According to r2SCAN+rVV10, SiH2 adsorbed on hydroxylated α-cristobalite SiO2(101) with 4.9 single Si–OH groups per nm² (molecular adsorption, coverage 0.61 nm⁻²) (remark: at best metastable, as a reacted form is lower in r2SCAN+rVV10) has a shortest bond from adsorbate Si to surface O of 1.97 Å and a largest change in Si-H bond length on adsorption of -0.018 Å.

According to r2SCAN+rVV10, the SiH2/anatase TiO2(101) adsorption system with a bare substrate (molecular adsorption, coverage 0.86 nm⁻²) (remark: the gap nearly closes, so it's sensitive to the cell and method) has a shortest bond from adsorbate Si to surface O of 1.67 Å and a largest change in Si-H bond length on adsorption of -0.045 Å.

At the rev-vdW-DF2 level, SiCl4 on O-precovered Pt(111) (quarter monolayer, fcc hollows, 2×2 periodicity) (molecular adsorption, coverage 0.94 nm⁻²) (remark: partly dissociated, with a bond stretched by over 18%; at best metastable, as a reacted form is lower in r2SCAN+rVV10; a bond of the surface opens) shows a shortest bond from adsorbate Si to surface O of 1.74 Å.

At the r2SCAN+rVV10 level, SiH2I2 adsorbed on hydroxylated α-Al2O3(0001), with 15.3 bridging OH per nm² (coverage 0.73 per nm², intact) shows a shortest bond from adsorbate Si to surface O of 1.75 Å, a shortest hydrogen bond (O-H···I, from the surface's H to the acceptor) of 2.52 Å, a largest change in I-Si bond length on adsorption of 0.315 Å and a largest change in Si-H bond length on adsorption of -0.007 Å.